Computed values

[MS2] hexagonal HfZrNi6 [P-6m2], -1.5% biaxial strain in the (10-10) plane: density of states within about 0.2 eV of the Fermi level = 0.225 states/eV per atom, energy relative to the unstrained cell = 5.958 meV/atom, mean in-plane stress, positive in tension = -5.751 GPa
[DFT (r2SCAN)] tetragonal Ti2CoCu [P4/mmm] (remark: doubtful): density of states within about 0.2 eV of the Fermi level = 0.663 states/eV per atom, mean Fermi velocity = 3.329 10⁵ m/s, largest spin moment on one atom = 1.452 μB